{"formula": "BaFe2H6", "sg": "P6/mmm", "xc": "r2SCAN meta-GGA", "electronic density of states near the Fermi level (within about 0.2 eV) [states/eV per atom]": 0.180, "spin polarization near EF [%]": -50.35, "maximum site-projected spin moment [Bohr magnetons]": 2.367}
{"formula": "Ti2TaNb3(001)", "sg": "P-1", "case": "13.8 Å thick layer", "xc": "DFT (PBEsol)", "electronic density of states near the Fermi level (within about 0.2 eV) [states/eV per atom]": 1.516}
{"formula": "ZrTiAs2(11-20)", "sg": "P-3m1", "case": "5.5 Å thick layer", "xc": "r2SCAN meta-GGA", "electronic density of states near the Fermi level (within about 0.2 eV) [states/eV per atom]": 0.524}
{"formula": "Sc4WRu5", "sg": "P4/mmm", "case": "(110) surface, 6.6 Å film", "xc": "HSE06 hybrid DFT", "remark": "doubtful", "electronic density of states near the Fermi level (within about 0.2 eV) [states/eV per atom]": 0.635}